{"compound": "HfPtSi", "space_group": "Pnma", "method": "PET-OMAD-S (machine-learned potential)", "bulk modulus [GPa]": 187}
{"compound": "CuNO3 (cuprous nitrate)", "space_group": "No. 167", "method": "HSEsol", "bulk modulus [GPa]": 65}